| formula | symmetry | case | theory | result |
|---|---|---|---|---|
| A15 Ta3Au | Pm-3n | La substituting for Ta, 1 in 24 | r2SCAN meta-GGA | a 5.249 Å; doped-site bond distance d_avg, averaged over the 14 nearest neighbours 3.148 Å; change in average atomic volume 2.254 % |
| Ca2ZnTeO6 | #146 | scandium incorporated on the calcium sublattice (site 1 of 2), site fraction 1/6 | DFT (PBEsol) | a 5.503 Å; lattice parameter c 13.90 Å; doped-site bond distance d_avg, averaged over the 6 nearest neighbours 2.155 Å; change in average atomic volume 1.738 % |
| CaSnS2 | #129 | lead incorporated on the tin sublattice, site fraction 1/8 | HSE06 hybrid DFT | a 4.082 Å; lattice parameter c 11.64 Å; doped-site bond distance d_avg, averaged over the 6 nearest neighbours 2.953 Å; change in average atomic volume 0.551 % |
| PdAuAg4 | #12 | - | r2SCAN meta-GGA | a 9.063 Å; lattice constant b 4.114 Å; lattice parameter c 5.712 Å; crystal density 12.07 g/cm³; mean distance to the closest neighbouring atom 2.836 Å; interaxial angle β in the conventional cell 108.2 ° |